{"compound": "orthorhombic Ca2ScNbO6", "space_group": "Pmm2", "method": "PBEsol", "remark": "doubtful", "electron band mass [m_0]": 0.96}
{"compound": "NaAg4Sn2", "space_group": "R-3m", "method": "r2SCAN+rVV10", "density of states N(E) averaged over approximately EF ± 0.2 eV [states/eV per atom]": 0.374}